Calculated properties

bare a-HfO2, reaction Hf(acac)* + Hacac(g) → Hf(acac)2* + H* (on O) at a top Hf atom (originally bonded to 5 O), in-plane supercell area: 1.19 nm2 | rev-vdW-DF2//r2SCAN+rVV10 (remark: not checked against measurements; a state may be metastable; crowded by its periodic images; one patch of a glass that a learned potential made) | reaction energy ΔE for taking up the ligand -1.20 eV
surface-fluorinated β-Ga2O3(010), 11.6 F nm⁻², reaction Ga* + F* + Al(CH3)3(g) → Ga(CH3)* + AlF(CH3)2(g) at a top Ga atom (originally bonded to 3 F and 2 O), in-plane supercell area: 1.37 nm2 | HSE06-D3(BJ)//r2SCAN+rVV10 (remark: not checked against measurements; the surface is metastable, as it has a lower form) | reaction energy ΔE for taking up the ligand -1.35 eV
amorphous Al2O3 with 7.2 F per nm², reaction Al* + F* + HNMe2(g) → Al(NMe2)* + HF(g) at a top Al atom (originally bonded to 2 O and 2 F), 1.11 nm² cell | ωB97M-V//r2SCAN+rVV10 (remark: not checked against measurements; one patch of a glass that a learned potential made; the surface is metastable, as it has a lower form) | reaction energy ΔE for taking up the ligand 0.92 eV
HfF4(100) surface, reaction Hf(C2H5)3* + F* + Zn(C2H5)2(g) → Hf(C2H5)4* + ZnF(C2H5)(g) at a top Hf atom (originally bonded to 6 F), in-plane supercell area: 1.52 nm2 | r2SCAN+rVV10 (remark: not checked against measurements) | reaction energy ΔE for taking up the ligand 3.11 eV
GaF3(01-12) at its fivefold site, reaction Ga(OCH3)* + F* + Si(CH3)3(OCH3)(g) → Ga(OCH3)2* + SiF(CH3)3(g) at a top Ga atom (originally bonded to 5 F), 2.01 nm² cell | rev-vdW-DF2//r2SCAN+rVV10 (remark: not checked against measurements; a state may be metastable) | reaction energy ΔE for taking up the ligand -0.26 eV
β-ZrF4(100) with one added ZrF4 unit, reaction Zr* + pyridine(g) → Zr(py)* (py = pyridine) at the added Zr atom (originally bonded to 6 F), in-plane supercell area: 1.54 nm2 | r2SCAN+rVV10 (remark: not checked against measurements) | reaction energy ΔE for taking up the ligand -1.69 eV
alpha-AlF3(11-20), reaction Al* + CO(g) → Al(CO)* at a top Al atom (originally bonded to 5 F), in-plane supercell area: 1.39 nm2 | HSE06-D3(BJ)//r2SCAN+rVV10 (remark: not checked against measurements) | reaction energy ΔE for taking up the ligand -0.77 eV